{"formula": "hexagonal La2O3", "sg": "P-3m1", "case": "Sb on La's site, charge -1, spin 1/2, about Cs symmetry", "xc": "DFT-HSE06", "remark": "this charge is never the stable one", "total spin-up minus spin-down population of the La atoms [electrons]": 0.11, "total spin-up minus spin-down population of the O atoms [electrons]": 0.42, "total spin-up minus spin-down population of the Sb atoms [electrons]": 0.47}